GGA-PBE gives KSn₃P₃ (Pnma, No. 62) (-3.6% uniaxial strain along [010], other dimensions held) an average nearest-neighbor distance of 2.661 Å, a shortest K–neighbor distance in the first coordination shell of 3.288 Å and a maximum first-shell K–neighbour separation r_max of 3.448 Å. GGA-PBE predicts that RbScCuN2 (P-4m2) (+5.4% shear strain between [100] and [001]) has an average nearest-neighbor distance of 2.292 Å, a shortest Sc–neighbor distance in the first coordination shell of 2.104 Å and a maximum first-shell Sc–neighbour separation r_max of 2.107 Å. GGA-PBEsol gives Zr₃Nb₂WN₆ (Cmmm, No. 65) (on the lattice of Ti3Nb2WN6) an average nearest-neighbor distance of 2.138 Å and a ⟨dNN⟩ (Zr site, 6-fold coordination) of 2.143 Å. GGA-PBEsol predicts that Sr₄MgZr₃O₁₀ (I-4m2, No. 119) (on the lattice of Sr4MgTi3O10) has an average nearest-neighbor distance of 2.096 Å and a mean radius of the first coordination shell around the zirconium site of 2.028 Å. GGA-PBE predicts that Ti2NBr (Pmm2) (+1.5% biaxial strain in the (001) plane, other dimensions held) has an average nearest-neighbor distance of 2.312 Å, a shortest Br–neighbor distance in the first coordination shell of 2.711 Å and a maximum first-shell Br–neighbour separation r_max of 3.412 Å. GGA-PBEsol gives Ru₂NiCu (R3m, No. 160) (on the lattice of Co2NiCu) an average nearest-neighbor distance of 2.409 Å and a ⟨dNN⟩ (Ru site, 12-fold coordination) of 2.488 Å. GGA-PBEsol predicts that CuBi (R-3m) (on the lattice of CuIn) has an average nearest-neighbor distance of 2.743 Å and a ⟨dNN⟩ (Bi site, 6-fold coordination) of 2.743 Å. GGA-PBEsol predicts that ZrTi₂CrC₄ (C2/m, No. 12) (+1% biaxial strain in the (001) plane, other dimensions held) has an average nearest-neighbor distance of 2.143 Å, a shortest Ti–neighbor distance in the first coordination shell of 2.118 Å and a maximum first-shell Ti–neighbour separation r_max of 2.212 Å. GGA-PBEsol gives Sc₃GaN₄ (Pmmm, No. 47) (on the lattice of Sc3InN4) an average nearest-neighbor distance of 2.241 Å and a ⟨dNN⟩ (Ga site, 6-fold coordination) of 2.243 Å. r²SCAN gives Pb₃SSe₂ (C2/m, No. 12) (+3.6% biaxial strain in the (001) plane, other dimensions held) an average nearest-neighbor distance of 3.100 Å, a shortest Se–neighbor distance in the first coordination shell of 3.133 Å and a maximum first-shell Se–neighbour separation r_max of 3.177 Å. GGA-PBE gives Zr₂NbC₃ (Immm, No. 71) (on the lattice of Ta2NbC3) an average nearest-neighbor distance of 2.223 Å and a ⟨dNN⟩ (Zr site, 6-fold coordination) of 2.253 Å. rev-vdW-DF2 gives PbGePAs (R3m) (on the lattice of PbSnPAs) an average nearest-neighbor distance of 2.551 Å and a ⟨dNN⟩ (Ge site, 4-fold coordination) of 2.520 Å. GGA-PBEsol gives MgCd3Hg3Te7 (R3m) (+2% biaxial strain in the (0001) plane, other dimensions held) an average nearest-neighbor distance of 2.843 Å, a shortest Hg–neighbor distance in the first coordination shell of 2.849 Å and a maximum first-shell Hg–neighbour separation r_max of 2.860 Å. GGA-PBEsol gives TiN (Fm-3m, No. 225) (on the lattice of TiC) an average nearest-neighbor distance of 2.146 Å and a ⟨dNN⟩ (N site, 6-fold coordination) of 2.146 Å. GGA-PBE predicts that Ca₂TiSnO₆ (P4/mmm, No. 123) (on the lattice of Pb2TiSnO6) has an average nearest-neighbor distance of 2.148 Å and a ⟨dNN⟩ (Ca site, 12-fold coordination) of 2.863 Å. GGA-PBEsol predicts that a two-dimensional structure of TiOCl has an average nearest-neighbor distance of 2.124 Å, a thickness between the outermost atoms of 4.909 Å, a lattice constant a of 3.215 Å, a unit-cell edge length b of 3.974 Å and a ⟨dNN⟩ (Ti site, 4-fold coordination) of 2.022 Å. GGA-PBE gives TiO2 (Pnma) (+3% biaxial strain in the (001) plane, other dimensions held) an average nearest-neighbor distance of 1.896 Å, a shortest Ti–neighbor distance in the first coordination shell of 1.846 Å and a maximum first-shell Ti–neighbour separation r_max of 2.004 Å. GGA-PBE predicts that Si₅GeN₈ (Pm, No. 6) (+3% biaxial strain in the (001) plane, other dimensions held) has an average nearest-neighbor distance of 1.776 Å, a shortest Si–neighbor distance in the first coordination shell of 1.743 Å and a maximum first-shell Si–neighbour separation r_max of 1.811 Å. GGA-PBE predicts that NiAs-type CrTe (P6₃/mmc, No. 194) (+0.75% shear strain between [11-20] and [0001]) has an average nearest-neighbor distance of 2.838 Å, a shortest Cr–neighbor distance in the first coordination shell of 2.838 Å and a maximum first-shell Cr–neighbour separation r_max of 3.131 Å. GGA-PBEsol gives TlSrHg₂ (Fm-3m, No. 225) (on the lattice of NaSrHg2) an average nearest-neighbor distance of 3.302 Å and a ⟨dNN⟩ (Tl site, 8-fold coordination) of 3.302 Å. r²SCAN gives Pb₉Si₇ (Cm, No. 8) (on the lattice of Sn9Si7) an average nearest-neighbor distance of 2.729 Å and a ⟨dNN⟩ (Pb site, 4-fold coordination) of 2.942 Å. GGA-PBE gives a two-dimensional structure of InSe (+2.4% uniaxial strain in its plane, at right angles to a shortest lattice vector, other dimensions held) an average nearest-neighbor distance of 2.683 Å, a thickness between the outermost atoms of 5.325 Å, a shortest In–neighbor distance in the first coordination shell of 2.683 Å and a maximum first-shell In–neighbour separation r_max of 2.819 Å. GGA-PBEsol predicts that NaLiCu₂Se₂ (P4mm, No. 99) (+3% uniaxial strain along [001], other dimensions held) has an average nearest-neighbor distance of 2.611 Å, a shortest Li–neighbor distance in the first coordination shell of 2.768 Å and a maximum first-shell Li–neighbour separation r_max of 3.490 Å. DFT-LDA predicts that TiGeO4 (Cmmm) (on the lattice of ZrGeO4) has an average nearest-neighbor distance of 1.973 Å and a ⟨dNN⟩ (Ti site, 6-fold coordination) of 2.006 Å.